Q: What does band alignment (HSE06, as a correction to r2SCAN) give for the (-112) surface of GdLuGaAlO6 in P-1 (against: GaN) (remark: about 0.3 eV less on a face of like energy)?
A: The barrier for holes from GaN by HSE06 is 1.58 eV and the limiting barrier from GaN by HSE06 at the most stable face is 1.58 eV.

Q: What does band alignment (HSE06, as a correction to r2SCAN) give for the (010) SrTh(BO3)2 surface in Pmn21, no. 31 (against: GaN) (remark: about 2.1 eV more on a face of like energy)?
A: The barrier for holes from GaN by HSE06 is -2.15 eV and the limiting barrier from GaN by HSE06 at the most stable face is -2.15 eV.

Task: estimate the band alignment (HSE06, as a correction to r2SCAN) result for the (001) double perovskite Ca3WO6 surface (remark: from the mean of two faces 0.9 eV apart; about 1.6 eV less on a face of like energy).
Answer: barrier for holes from GaN by HSE06 0.14 eV and limiting barrier from GaN by HSE06 at the most stable face 0.14 eV